Simulation summary

bixbyite In2O3 (space group Ia-3), indium-site scandium, charge 0, on the In site with 6 O at 2.13 to 2.23 Å, atom: In with 6 O at 2.13 to 2.24 Å, 3.4 Å from the defect | r²SCAN | QTAIM atomic charge of In in the ground state: 1.93 e | shift in the QTAIM atomic charge of In from its value in the defect-free crystal: 0.00 e